Calculations on the (11-20) face of wurtzite indium monobismuthide (4.7 Å thick film) with HSE yield a calculated E$_g$^dir of 1.717 eV.